Simulation summary

1. Cu2Rb3CsO4 [Amm2]: PBEsol+U net magnetization 0.20 μB/atom
2. SnNi2Er2 [Immm], on the lattice of Y2Ni2Sn: HSE net magnetization 1.20 μB/atom
3. In2Cu2Co [P3m1], at 4 GPa: HSE (remark: doubtful) net magnetization 0.36 μB/atom
4. Co3Ag2Ru3 [P3m1], on the lattice of Co3Ag2Cu3: DFT-LDA (remark: doubtful) net magnetization 0.19 μB/atom
5. Ag2Ti [Cmcm]: HSE (remark: not the ground state) net magnetization 0.28 μB/atom
6. CoCu2Ag2 [P3m1], at 16 GPa: r²SCAN+rVV10 net magnetization 0.39 μB/atom
7. V2PtS4Se2 [C2/m]: r²SCAN+D3(BJ) net magnetization 0.25 μB/atom
8. B19 AuTi, +1.5% biaxial strain in the (001) plane: r²SCAN net magnetization 0.59 μB/atom